First-principles data

the gas-phase dissociative ionization e⁻ + Mo(MeCp)(NO) → Mo(MeCp) + NO⁺ + 2 e⁻ was studied in B2GP-PLYP-D3(BJ)//ωB97X-D3(BJ) (remark: not checked against measurements; a ground state's spin is unsure; spin-contaminated), where its thermochemical threshold energy at 0 K equals 12.69 eV.
Within DD-PBE0, the N_O defect in melt-quenched amorphous InGaZnO4 (quench rate: 270 K/ps) (n-type limit (E_F at the CBM), ½N2 and ½O2 reservoirs, O site with pre-defect bonds Ga–O 1.87 and 1.92 Å, In–O 2.18 Å, Zn–O 2.22 Å) (remark: a learned potential made the glass; not checked against measurements, and a related check on crystals missed; one site in one model; may include the glass's own relaxation) is found to have a formation energy (charge +1) of 6.12 eV and a formation energy (charge -1) of 3.48 eV.
Na substituting for Li at a (11-20)-oriented 180° domain wall in R3c LiNbO3 (Y-wall, charge state 0, defect site (0.25, 0.25, 0.25) in rhombohedral coordinates of the non-polar reference structure, 82 Å² wall area per defect) was studied in LDA on r2SCAN+rVV10 geometries (remark: not checked against measurements), where its binding energy to the wall (positive if they attract) equals 0.019 eV and its size of its energy difference between the two domains equals 0.003 eV.
zinc blende Ga0.75Sc0.25N with La on 16.7% of the cation sites (stress-free, one quasi-random Ga28Sc12La8N48 cell) was studied in r2SCAN+rVV10, where its mean Bader charge of Ga equals 1.59 e, its mean Bader charge of Sc equals 1.86 e, its mean Bader charge of La equals 1.81 e and its mean Bader charge of N equals -1.70 e.
Within PBE0-D3(BJ)//ωB97X-D3(BJ), the PtCl2 + Cl⁻ channel of DEA to gaseous PtCl3 (remark: not checked against measurements) is found to have a thermochemical threshold energy at 0 K of -1.60 eV.
Within rev-vdW-DF2, N adatom on clean Al(111) (coverage of 0.91 × 10¹⁴ cm⁻²) is found to have a shortest bond from adsorbate N to surface Al of 1.84 Å.
Tetrakis(dimethylamido)hafnium adsorbed on a full inhibitor layer of hexamethyldisilazane (bound by SiMe3(NHSiMe3) → Si2C6H18N* + ½ H2; 1.9 per nm²) on bare Ru(0001) (1.57 nm² cell, gas at 10 Pa) was studied in transition-state theory on optB88-vdW//r2SCAN+rVV10 (remark: not checked against measurements; with estimated vibrations), where its log10 of the equilibrium fractional coverage by the intact molecule, ignoring reactions (250 °C) equals -8.1.
Within HSE06 on r2SCAN+rVV10 geometries, antipolar orthorhombic (Pbca) ZrO2 with La on 3.12% of the cation sites, Ga on 3.12% of the cation sites and compensating vacancies on 1.56% of the O sites (stress-free, one quasi-random Zr30LaGaO63 cell) (remark: not checked against measurements) is found to have a highest filled level relative to the polar Pca21 phase's (aligned at the anions) of -0.07 eV and a lowest empty level relative to the polar Pca21 phase's (aligned at the anions) of 0.13 eV.
Al(N(CH3)2)Cp adsorbed on Al/Co-terminated CoAl(110) was studied in rev-vdW-DF2, where its longest C-C bond length within the adsorbate equals 1.52 Å and its Al-C bond length within the adsorbate equals 2.18 Å.
GeH4 adsorbed on methylated a-SiO2 (SiOCH model) with 2.8 Si-CH3 and 1.4 OH per nm² (surface cell area 1.45 nm²) was studied in optB88-vdW//r2SCAN+rVV10 (remark: not checked against measurements; one patch of a glass that a learned potential made; the slab may have a lower form), where its molecular adsorption energy (negative if bound) equals -0.42 eV.
Within r2SCAN on r2SCAN+rVV10 geometries, a slab model of the orthorhombic Pca21 HfO2 (001) surface (free-standing, 6 cation layers) (polar c axis, -3% in-plane biaxial strain, 1 OH⁻ on the P+ face and 1 H⁺ on the P− face per 25 Å²) (remark: not checked against measurements; rough, as the bare film leaves this phase) is found to have an energy change from the bare film (per pair of charges put on the faces, taking up H2O, negative if favorable) of -0.609 eV.
Within PBE0-D3(BJ) on r2SCAN+rVV10 geometries, one HCl molecule in porous methylated silica glass (SiCOH) containing two CH3 groups per three Si (modeled by Si27C18O45H54) (bottleneck of one cell, d(center–nearest atom) = 3.06 Å in the unperturbed host, guest–host d_min = 2.10 Å for H···H) (remark: not checked against measurements; the glass is a bond-switching model; a lower path may be missing; the top is approximate, as no saddle converged) is found to have a barrier to permeation (highest point of the easiest path through the glass, relative to the free gas) of -0.26 eV and a barrier to diffusion (highest point of the easiest path through the glass, relative to the lowest site) of 0.20 eV.
perovskite-type SrTiO3 with 1 Ti and 1 vacancy, both on the Sr sublattice, per 8 formula units (most favorable arrangement found, cell and ions relaxed, space group Pm, pseudo-cubic axes with a ≤ b ≤ c, monodomain fixed-strain response at 0 K) was studied in DFT-LDA (remark: the same calculation in r2SCAN+rVV10 missed its lab check; functionals give different space groups; the cell is polar, so this may be a frozen ferroelectric's response; omits the quantum motion that keeps real SrTiO3 non-polar), where its permittivity between fields of ±1 MV/cm (along a) equals 81.5, its polarization induced by 1 MV/cm (along a) equals 7.13 μC/cm² and its energy density stored at 1 MV/cm (along a) equals 2.85 J/cm³.
an As atom with a dangling bond and two back bonds to Ga near the boundary between Al2O3 and As-terminated (001) GaAs (0.7 Å into the GaAs from interface 1, the upper As-terminated (001) face of GaAs against Al2O3, total charge 0, reaction: among the atoms of As• + H2O, a step that breaks O-H and forms As-H and Al-O) was studied in RPBE + transition-state theory with a kT/h prefactor (remark: one path at one site in one model; a more direct path may be much lower; the reactants have a lower arrangement; not checked against measurements), where its log10 of the zero-point-corrected forward rate per second (at 125 °C) equals 10.2 and its log10 of the zero-point-corrected forward rate per second (at 400 °C) equals 11.6.
a free-standing (001) film of 8 cation layers cut from tetragonal (P42/nmc) Hf0.5Zr0.5O2 (indexed on a 3.6 × 3.6 × 5.2 Å cell, Hf and Zr in alternate planes, with 2 × (O replaced by 2 F) on each face per 26 Å² cell) was studied in r2SCAN+rVV10 (remark: not checked against measurements; the film left that phase as it relaxed, and what it became depends on the search), where its mean bond length of F bound to 2 cations (at the surface) equals 2.13 Å and its mean Bader charge of F bound to 2 cations (at the surface) equals -0.73 e.
PtAl2 in Fm-3m (fluorite structure, uniaxial tension along [111], all other stress components relaxed) was studied in RPBE (remark: the same calculation in r2SCAN missed its lab check; in r2SCAN an instability sets in before the peak), where its ideal tensile strength (first peak of the true stress) equals 15.3 GPa.
the reaction Co(iPr-amd)2(g) + 2 SiH2Cl2(g) → CoSi2(s) + 2 CH3CCH(g) + 4 CH3CN(g) + C2H4(g) + 5 H2(g) + 4 HCl(g) (iPr-amd: N,N'-diisopropylacetamidinate) was studied in ωB97M(2) with measured sublimation enthalpies and rev-vdW-DF2's formation energy of the solid (remark: the same calculation in ωB97M-V missed its lab check), where its reaction enthalpy at 298 K equals 10.53 eV.
Within DFT-LDA, Lu-doped wurtzite AlN with Lu on 33.3% of cation sites (film orientation (0001), biaxial strain -1%, one Al32Lu16N48 SQS, switching path: uniform, via layered hexagonal) (remark: the same calculation in r2SCAN+rVV10 missed its lab check; real films switch at far lower fields) is found to have an intrinsic coercive field from the path's steepest slope (forward) of 29.9 MV/cm and an intrinsic coercive field from the path's steepest slope (backward) of 29.9 MV/cm.
Si–Si bond cleavage by aqueous F⁻ at the (100)-like SiHF-Si edge site of the H-terminated Si10 cage cluster (plus 3 explicit H2O, etchant conc. 1 M, proceeding associatively) was studied in ωB97M-V/C-PCM//B3LYP-D4 (remark: this method missed its lab check; B3LYP-D4 and ωB97M-V disagree, so the saddle may be misplaced), where its Gibbs energy barrier at 25 °C (largest rise from the reactants or any minimum reached first) equals 42.8 kJ/mol and its log10 of the Eyring rate per bond in s⁻¹ (25 °C, 1 mol/L of etchant) equals 5.3.
The reaction Si(OH)(OtBu)3 → Si(OtBu)3* + OH* (Si(OH)(OtBu)3 = tris(tert-butoxy)(hydroxy)silane) on bare (110) face of tungsten (surface cell area 1.13 nm²) was studied in optB88-vdW//r2SCAN+rVV10 (remark: r2SCAN+rVV10 missed its lab check on barriers; crowded by its periodic images; the saddle may be that of another motion), where its transition-state energy (relative to the separated reactants) equals -1.58 eV and its largest barrier from a minimum on the path itself equals 0.18 eV.
Within CCSD(T)//ωB97X-D3(BJ), the gas-phase electron-impact dissociative ionization e + AsHF → AsF⁺ + H + 2e (remark: not checked against measurements) is found to have a thermochemical threshold energy at 0 K of 12.09 eV.
ethyl mercaptan (C2H5SH) on a bare (100)-oriented MgO substrate (0.71 intact molecules per nm²) was studied in r2SCAN+rVV10 (remark: not checked against measurements), where its adsorption energy (negative if bound) equals -0.54 eV.
the Te–La pair (neutral atoms, isolated) (most stable electronic state found, E = 0 for the dissociated atoms) was studied in scalar-relativistic MP2 (remark: not checked against measurements; less sure, as one determinant describes the pair poorly), where its interaction energy (1.8 Å apart) equals 16.56 eV.
bond scission in CH3Br* yielding CH3* + Br* on hexagonal MoSi2(10-11) terminated by Si atoms was studied in optB88-vdW//rev-vdW-DF2 (remark: the same calculation in rev-vdW-DF2 missed its lab check), where its activation barrier from the adsorbed reactant equals 0.76 eV and its energy of the transition state relative to the gas-phase reactant equals 0.30 eV.
H atom elimination from CH3F upon gas-phase electron capture to leave the CH2F⁻ anion was studied in r2SCAN-D4//ωB97X-D3(BJ) (remark: not checked against measurements), where its thermochemical threshold energy at 0 K equals 4.07 eV.
the reaction CH2CN* → CHCN* + H* on Co(0001) was studied in r2SCAN+rVV10//rev-vdW-DF2 (remark: the same calculation in rev-vdW-DF2 missed its lab check), where its activation barrier from the adsorbed reactant equals 0.94 eV.
a free-standing (010) film of 6 cation layers cut from polar orthorhombic (Pca21) ZrO2 (polar axis c, 2×1 cell, bare) was studied in r2SCAN+rVV10 (remark: not checked against measurements), where its mean cation Bader charge in cation layer 1 (counted from the surface, mean of both faces) equals 2.59 e, its mean cation Bader charge in cation layer 2 (counted from the surface, mean of both faces) equals 2.67 e and its mean cation Bader charge in cation layer 3 (counted from the surface, mean of both faces) equals 2.68 e.
Within ωB97M-V//ωB97X-D3(BJ), the gas-phase abstraction Ir(MeCp)(chd) + H → Ir(cyclo[CH2CHCHCHCHCH])(MeCp) + H2 (chd: 1,3-cyclohexadiene) (remark: this method missed its lab check on transition metals' reaction enthalpies) is found to have a reaction enthalpy at 298 K of -54.9 kJ/mol, a Gibbs energy of reaction at 100 °C and 1 bar of -64.5 kJ/mol, a Gibbs energy of reaction at 200 °C and 1 bar of -67.5 kJ/mol, a Gibbs energy of reaction at 300 °C and 1 bar of -70.7 kJ/mol and a Gibbs energy of reaction at 400 °C and 1 bar of -74.0 kJ/mol.
Y-substituted m-phase ZrO2 (P21/c) with an Y cation fraction of 6.25% and a compensating O-vacancy fraction of 1.56% (lattice-matched to the polar phase's (111) plane under +3% biaxial strain, own minimum-energy orientation, cation disorder from a single Zr30Y2O63 SQS) was studied in GGA-PBEsol (remark: not checked against measurements), where its mean static permittivity (at fixed strain) equals 21.8, its static permittivity normal to the film (at fixed strain, with its long axis at about 55° to the film's normal, its twofold axis at about 55° to the film's normal and the normal within its obtuse angle) equals 21.7, its mean optical permittivity equals 5.33, its lowest principal static permittivity (at fixed strain) equals 18.1, its middle principal static permittivity (at fixed strain) equals 23.0 and its highest principal static permittivity (at fixed strain) equals 24.3.
Within r2SCAN+rVV10, a single W adatom on Pd(111) (remark: this method missed its lab check on barriers; the slab's magnetism may be an artefact) is found to have a hopping diffusion barrier in the easiest direction of 0.086 eV.
wurtzite AlN with La on 16.7% of the cation sites ((0001) film at 0% biaxial strain, one quasi-random Al40La8N48 cell) was studied in DFT-LDA (remark: not checked against measurements), where its longitudinal sound speed along c at open circuit equals 8.58 km/s.
Within r2SCAN ΔSCF on r2SCAN+rVV10 geometries, a surface Mo atom (bonded to 10 Mo, and to F of the adsorbate; level with the adsorbate-free surface's top heavy atom; one of 7 alike) beside the adsorbed product of the step WF4* → WF3* + F* (earlier: WF6 dissociates at its bond to F, then the fragment gives F to the face) on adsorbate-free Mo (110) facet (coverage 0.89 × 10¹⁴ cm⁻²) (remark: its lab check passed, but had no case like this; the product may have lower forms) is found to have a core-level Mo 3d5/2 binding energy (from the Fermi level, calibrated to one measured line) of 227.81 eV, a core-level Mo 3d5/2 binding-energy shift (relative to the substrate's own line) of -0.08 eV, an initial-state part of the Mo 3d5/2 shift (relative to the substrate's own line) of 0.08 eV and a final-state (screening) part of the Mo 3d5/2 shift (relative to the substrate's own line) of -0.16 eV.